With DFT-HSE06, we obtain for Ca4Hf4O11 [Pm] an a-axis length of 5.582 Å, a b-axis lattice constant of 7.982 Å and a c lattice constant of 5.727 Å. Calculations on CaLaCo4As4 [P4/mmm] with vdW-DF2 (remark: doubtful: it includes the strain energy of another functional's geometry) yield an E_f of -0.42 eV/atom. Calculations on TaPtAl [F-43m] with DFT-HSE06 yield a compression modulus of 193 GPa. With MVS, we obtain for SrMg2PtGa [I4mm] a mean density of states in a window of roughly ±0.2 eV centred on EF of 0.518 states/eV per atom. With DFT-r2SCAN, we obtain for Ta at the Ti position in orthorhombic CaTiO3 (12.5% Ta) an a-axis length of 5.476 Å, a b-axis lattice constant of 7.662 Å, a c lattice constant of 5.382 Å, an average distance from the dopant site to its 6 nearest neighbors of 1.975 Å and a relative change in volume per atom of 1.339 %. Calculations on As at the S position (site 3 of 5) in Hf3S5Te [P3m1] (1 in 20) with DFT (LDA) (remark: doubtful: it includes the strain energy of another functional's geometry) yield a substitution energy E_sub of 2.56 eV. With DFT-r2SCAN, we obtain for Ag2In(0 0 1) surface [Cmcm] (9.6 Å film) a work function φ of 4.35 eV. Calculations on CoNi5 [P-6m2] with DFT-r2SCAN yield a magnetic moment per atom of 0.93 μB per atom.